Computed values

Crystal; Theory; Remark; Electronic dielectric constant; Static dielectric constant
amorphous TiO2-ZrO2-Ta2O5 (21.4 mol% ZrO2 and 7 mol% Ta2O5, balance TiO2); r2SCAN+rVV10; a learned potential made the glass; 5.26; 26.7